{"compound": "Sn2Cd3TeI4Br4", "space_group": "P-3m1", "method": "r2SCAN+rVV10", "calculated band gap [eV]": 1.46}
{"compound": "Ir8Sc7K15O30", "space_group": "Cm", "method": "DFT-HSE06", "volume per atom [Å³/atom]": 13.3}
{"compound": "MgLi2O2", "space_group": "P63/mmc", "method": "r2SCAN+rVV10", "volume per atom [Å³/atom]": 9.3}
{"compound": "ZnLaPO", "space_group": "P4/nmm", "method": "r2SCAN+rVV10", "B_0 [GPa]": 83}
{"compound": "Co4Si3B", "space_group": "R3", "method": "DFT-r2SCAN", "modulus of rigidity (G) [GPa]": 121, "elastic modulus (E) [GPa]": 311}
{"compound": "Al3PtNi2La3", "space_group": "P-62m", "method": "DFT-r2SCAN", "magnetization M [μ_B/atom]": 0.00}
{"compound": "NiMg2F6", "space_group": "P42/mnm", "method": "DFT-r2SCAN", "volume per atom [Å³/atom]": 10.9}
{"compound": "Ba8Sr7PbO32", "space_group": "P1", "method": "DFT-r2SCAN", "magnetization M [μ_B/atom]": 0.00}